{"compound": "TiCl4 on hydroxyl-covered α-Al2O3 (0001) with μ1-OH and bridging OH densities of 5.1 and 5.1 nm⁻², respectively", "system": "0.73 intact molecules per nm²", "method": "r2SCAN+rVV10", "remark": "not checked against measurements", "adsorption energy (negative if bound) [eV]": -1.09}
{"compound": "atomic F adsorbed on bare α-quartz SiO2(0001), closed by siloxane bridges", "system": "coverage 0.70 per nm²", "method": "rev-vdW-DF2//r2SCAN+rVV10", "remark": "not checked against measurements; a bond of the surface opens", "adsorption energy (negative if bound) [eV]": -2.29, "energy of adsorption from half an isolated F2 molecule [eV]": -1.11}
{"compound": "O2 adsorbed on fluorinated monoclinic HfO2(-111), with 18.3 F per nm²", "system": "coverage 0.76 per nm², intact", "method": "HSE06-D3//r2SCAN+rVV10", "remark": "not checked against measurements; the surface is metastable, as it has a lower form", "adsorption energy (negative if bound) [eV]": -0.11}
{"compound": "Br2 on the Si(100)-(2×1):H surface, one H on every dimer atom", "system": "0.85 intact molecules per nm²", "method": "r2SCAN+rVV10", "remark": "not checked against measurements; at best metastable, as a reacted form is lower in r2SCAN+rVV10", "adsorption energy (negative if bound) [eV]": -0.36}